We ran RPBE on rescaled r2SCAN geometries on a freestanding NW (wire axis ∥ [110], D = 0.98 nm) of IrAl (Pm3̄m) (24 atoms per unit cell, composition Al₁₂Ir₁₂) and found that its DOS at EF is 0.647 states/(eV atom).

We ran RPBE on rescaled r2SCAN geometries on a free-standing (100) slab, 0.19 nm thick, of Ir (Fm3̄m) (1-atom-thick layer) (remark: the relaxation wasn't fully converged; functionals differ widely on its moments) and found that its DOS at EF is 2.11 states/(eV atom).

We ran PBEsol on rescaled r2SCAN geometries on a freestanding NW (wire axis ∥ [110], D = 0.95 nm) of MoSi₂ (I4/mmm) (24 atoms per unit cell, composition Mo₈Si₁₆) (remark: partly reconstructed from the ideal cut; functionals differ widely on its moments) and found that its DOS at EF is 0.776 states/(eV atom).

We ran GGA-PBEsol on a random distribution of aluminum vacancies in CuAl₂ (I4/mcm) (4% of Al sites, equivalent to 2.9 per 100 total lattice sites) and found that its DOS at EF is 0.37 states/(eV atom).

We ran GGA-PBEsol on randomly distributed substitutional Si on Ti sites in TiSi (Pnma) (12% of Ti sites, equivalent to 6.2 per 100 total lattice sites) (remark: many defects may have changed form on relaxing) and found that its DOS at EF is 0.46 states/(eV atom).

We ran r²SCAN on a free-standing 0.5 nm thick (100) film of Ta (Im-3m) (3 atomic layers) and found that its DOS at EF is 0.785 states/(eV atom).

We ran GGA-PBEsol on randomly distributed substitutional Rh on Si sites in RhSi (Pnma) (12% of Si sites, equivalent to 6.0 per 100 total lattice sites) (remark: many defects may have changed form on relaxing; a cell changed shape, which a film might not allow) and found that its DOS at EF is 0.45 states/(eV atom).

We ran PBEsol on rescaled r2SCAN geometries on a freestanding NW (wire axis ∥ [100], D = 1.68 nm) of Cu (Fm3̄m) (69 atoms per unit cell) and found that its DOS at EF is 0.330 states/(eV atom).

We ran PBEsol on rescaled r2SCAN geometries on a free-standing (0001) slab, 0.71 nm thick, of WC (P6̄m2) (5-atomic-layer slab with two W-terminated surfaces) and found that its DOS at EF is 0.304 states/(eV atom).

We ran LDA on PBEsol geometries on randomly placed Al vacancies in Mo3Al (Pm-3n) (3.1 per 100 lattice sites, or 12% of the Al sites) and found that its DOS at EF is 0.30 states/(eV atom).

When a free-standing (110) slab, 1.9 nm thick, of RuAl (Pm3̄m) (9 monolayers) is calculated with PBEsol + non-self-consistent spin-orbit coupling on rescaled r2SCAN geometries (remark: functionals differ widely on its moments), the DOS at EF is 0.868 states/(eV atom).

We ran GGA-PBEsol on randomly distributed substitutional Ni on Al sites in Al₃Ni (Pnma) (8% of Al sites, equivalent to 6.2 per 100 total lattice sites) (remark: the lattice partly rebuilt itself on relaxing; a cell changed shape, which a film might not allow) and found that its DOS at EF is 0.35 states/(eV atom).